Computed values

Ta11CrGe24 (C222) was studied in GGA-PBEsol, where its shear modulus equals 116 GPa and its Young's modulus equals 281 GPa.
monoclinic Zr6GeTa2O18 (C2/c) was studied in r²SCAN, where its shear modulus equals 78 GPa and its Young's modulus equals 203 GPa.
triclinic TlBiSi2O6 (P-1) was studied in r²SCAN, where its net moment equals 0.00 μB/atom.
Within r²SCAN, the (110) surface of Gd2Mn2O7 (Ima2) (remark: may be polar) is found to have a surface energy of 1.25 J/m2.
Within r²SCAN, trigonal Ba2(SO4)2·H2O (P31) is found to have a density of 3.72 g/cm³ and a cohesive energy of 4.79 eV/atom.
triclinic Nb3VO6(SO4)4 (P1) was studied in r2SCAN+rVV10, where its bulk modulus equals 41 GPa.
LiAl2SbTe2 (I-4m2) was studied in r2SCAN+rVV10, where its shear modulus equals 18 GPa and its Young's modulus equals 47 GPa.
Within r²SCAN, the (01-1) surface of Ga5Al3GeO14 (P1) is found to have a surface energy of 1.12 J/m2.
monoclinic K2Dy2Cu4Sc2S9 (C2/m) was studied in r²SCAN, where its shear modulus equals 39 GPa and its Young's modulus equals 97 GPa.
Within r²SCAN, orthorhombic Mo3Ge2Si4 (Fmmm) is found to have a volume of 13.9 Å³/atom.
Within r²SCAN, the (10-11) surface of LaAg3AlTa3O12 (R-3c) is found to have a surface energy of 1.12 J/m2.
MgSnTe2 (R-3m) was studied in HSE06 with spin-orbit coupling, where its calculated band gap equals 0.00 eV.